DFT results

r2SCAN meta-GGA predicts that CdI2-type hafnium diselenide has a slope of the VB edge energy vs. temperature at T = 300 K in a fixed cell of 0.03 meV/K, a zero-point renormalization of the valence band maximum at fixed lattice parameters of 26 meV and a VBM renormalization at 300 K without thermal expansion of 25 meV.

HSE06 + spin-orbit coupling predicts that conduction electrons in rhombohedral Sr3ScRhO6 (#167) has a thermopower at 600 K for a doping level of 1e+18 cm⁻³ of -831 uV/K, a thermopower at 600 K for a doping level of 1e+19 cm⁻³ of -633 uV/K, a thermopower at 600 K for a doping level of 1e+20 cm⁻³ of -435 uV/K and a thermopower at 600 K for a doping level of 1e+21 cm⁻³ of -240 uV/K.